{"compound": "B at the Σ5 (210)[001] symmetric tilt grain boundary in fcc Rh", "system": "substituting for Rh 1.1 Å from the boundary plane, one solute atom per 0.81 nm²", "method": "r²SCAN", "remark": "this method missed its lab check", "ΔE_seg from a bulk Rh interstitial site (negative = attractive) [eV]": -0.08}
{"compound": "gas-phase dissociative electron attachment e⁻ + WO2Me2 → WO2Me + CH3⁻", "method": "r2SCAN-D4//ωB97X-D3(BJ)", "remark": "not checked against measurements", "thermodynamic energy threshold E_thr at 0 K [eV]": 3.54}
{"compound": "Si_2O≡Si dangling bond near the interface in Si(001)/SiO2/HfO2", "system": "0.5 Å into the Si from interface 4, the lower (001) face of Si against SiO2, total charge -1, reaction: Si-H + H in a bond of the channel → bare Si + H2", "method": "r²SCAN", "remark": "one path at one site in one model; the bonds that change differ from those named; the products have a lower arrangement; the same calculation in HSE06 missed its lab check", "energy of the final state relative to the neutral dangling bond alone, H2 in the gas and an electron at the conduction edge of Si [eV]": 0.09}
{"compound": "EtCp adsorbed on Ir(211)", "method": "rev-vdW-DF2", "remark": "this method missed its lab check", "reaction energy of formation from gaseous CH4 and gaseous H2 [eV]": 4.07}
{"compound": "rutile SnO2", "space_group": "P42/mnm", "system": "Si on Sn's site, in its lowest form at each charge", "method": "HSE06", "remark": "the supercell may bias an open shell's anisotropy; not checked against measurements", "ΔEf (q = +1, EF = E_VBM) at a hydrostatic volume change ΔV/V0 = -1.5% [meV]": -234, "ΔEf (q = +1, EF = E_VBM) at a hydrostatic volume change ΔV/V0 = +1.5% [meV]": 212, "ΔE_form (-2% biaxial strain, (001) plane, q = +1, EF at VBM) [meV]": -320, "ΔE_form (+2% biaxial strain, (001) plane, q = +1, EF at VBM) [meV]": 152, "strain-induced shift in formation energy for charge state q = +1 with EF at the valence band maximum, uniaxial stress along [100], ε = -1% [meV]": -30, "strain-induced shift in formation energy for charge state q = +1 with EF at the valence band maximum, uniaxial stress along [100], ε = +1% [meV]": 24}
{"compound": "NH2* adlayer on Si–Ti-terminated C54-TiSi2(131) (cell axes a < b < c)", "system": "periodic surface cell of 1.11 square nanometres", "method": "rev-vdW-DF2", "remark": "not checked against measurements", "adsorbate formation energy averaged over the layer, 0.9 nm⁻², with chemical potentials set by NH3(g) and H2(g) [eV]": -1.11, "adsorbate formation energy averaged over the layer, 3.6 nm⁻², with chemical potentials set by NH3(g) and H2(g) [eV]": -0.99, "adsorbate formation energy averaged over the layer, 5.4 nm⁻², with chemical potentials set by NH3(g) and H2(g) [eV]": -0.91, "adsorbate formation energy averaged over the layer, 7.2 nm⁻², with chemical potentials set by NH3(g) and H2(g) [eV]": -0.79, "adsorbate formation energy averaged over the layer, 9.0 nm⁻², with chemical potentials set by NH3(g) and H2(g) [eV]": -0.72, "adsorbate formation energy averaged over the layer, 10.9 nm⁻², with chemical potentials set by NH3(g) and H2(g) [eV]": -0.59}
{"compound": "dissociation of adsorbed MoO2Cl2 into adsorbed MoOCl2 and O on CH3-precovered Mo(110) (7.1 CH3 per nm²)", "system": "periodic surface cell of 1.12 square nanometres", "method": "harmonic transition-state theory on rev-vdW-DF2", "remark": "this method missed its lab check on clean surfaces' barriers; the saddle has no imaginary mode on a rigid slab; may be too fast, as any rise to the separated fragments isn't counted", "decadic logarithm of the forward rate coefficient in s⁻¹ at 200 °C": 10.6, "decadic logarithm of the forward rate coefficient in s⁻¹ at 300 °C": 10.9, "decadic logarithm of the forward rate coefficient in s⁻¹ at 400 °C": 11.2, "log10 of the reactive sticking coefficient at 300 °C, neglecting site blocking by the layer": 0.0}
{"compound": "(001)-oriented monoclinic HfO2 after surface hydroxylation (7.6 × 10¹⁴ OH/cm² in bridging sites)", "system": "surface O atom (bonded to H and 2 Hf, and to Hf of the adsorbate; 0.1 Å above the adsorbate-free surface's top heavy atom) beside the adsorbed product of the step O-H* + Hf(NMe2)4 → O-Hf(NMe2)3* + HNMe2, adsorbed at a surface density of 0.95 × 10¹⁴ per cm²", "method": "r2SCAN+rVV10", "remark": "the product may have lower forms", "d(O–H) [Å]": 0.96, "shortest O–Hf bond length [Å]": 2.15, "longest O–Hf bond [Å]": 2.39, "d(O–Hf_ads) [Å]": 2.20}